formula  functional  result
CFBr3  VASP (vdW-DF2)  lattice energy 58.8 kJ/mol; molar volume Vm 83.5 cm³/mol
GeH2Br2  Quantum ESPRESSO (B86bPBE-XDM)  lattice energy 63.7 kJ/mol; molar volume Vm 61.9 cm³/mol; calculated density 3.79 g/cm³